Ni₆GaBi [#25] (ε_biax = +1.5% in the (010) plane) was studied in DFT-PBE, where its cell volume per atom equals 12.9 Å3/atom.

SiCO4 [Cmmm] (at 2 GPa) was studied in PBE+D3(BJ), where its calculated lowest direct band-gap energy E_dir equals 2.337 eV.

Within DFT-HSE06, a sheet of Mo₃S₄Se₂ is found to have an E_vac − E_VBM of 6.08 eV.

Within DFT-PBE, In3Ga5Sb8 [Pm] (+0.5% uniaxial strain along [001]) is found to have a maximum distance from Ga to its first-shell neighbors of 2.761 Å and a mean strain normal to the load axis of -0.105 %.

Nb2VN3 [Immm] (at 4.5 GPa) was studied in DFT-r2SCAN, where its density of electronic states g(E) within roughly 0.2 eV on either side of the Fermi level equals 0.388 states/eV per atom, its spin polarisation near the Fermi level equals 22.61 % and its maximum atom-resolved spin moment equals 1.844 Bohr magnetons.

BiSbTe₃ [#5] was studied in DFT-PBEsol, where its lattice parameter a equals 11.12 Å, its lattice parameter b equals 7.897 Å, its lattice constant c equals 7.671 Å, its mass per unit volume equals 7.381 g/cm^3, its mean nearest-neighbour distance equals 2.928 Å and its conventional unit-cell parameter β equals 107.6 °.

Within PBE+D3(BJ), WVSe4 [P-6m2] is found to have a mass per unit volume of 7.796 g/cm^3, a mean nearest-neighbour distance of 2.508 Å, a lattice parameter a of 3.285 Å, a lattice constant c of 12.55 Å and a mean distance d_avg of the 6 nearest atoms from the V site of 2.480 Å.

Within DFT-PBEsol, Ti₃SiSe₈ [#12] (ε_biax = -0.8% in the (100) plane) is found to have a maximum distance from Ti to its first-shell neighbors of 2.563 Å and a strain along the (100) plane normal of 0.754 %.